compound  space group  case  method  surface energy [J m-2]
Al₂BP₂As  I4̄m2  (1 0 0) surface, 5.5-Å-thick slab  PET-OMAD-S+D3(BJ) (machine-learned potential)  1.3
InAlPSb  Cc  (0 1 0) surface, 17.0-Å-thick slab  DFT (PBEsol)  0.6